Q: What does r2SCAN give for MgTi2Pd8 (C2/m)?
A: The magnesium electric field gradient (Vzz) is -0.74 ×10²¹ V/m², the electric field gradient asymmetry η at the magnesium nucleus is 0.42, the modulus of the magnesium nuclear quadrupole coupling e²Qq/h is 3.56 MHz, the highest Mg NQR frequency is 1.04 MHz, the titanium electric field gradient (Vzz) is -0.86 ×10²¹ V/m² and the electric field gradient asymmetry η at the titanium nucleus is 0.27.

Task: estimate the r2SCAN result for Ge2La3Pd4 (C2/m).
Answer: nearest-neighbour bond length d(Pd–Ge) 2.46 Å and nearest-neighbour bond length d(La–Pd) 3.17 Å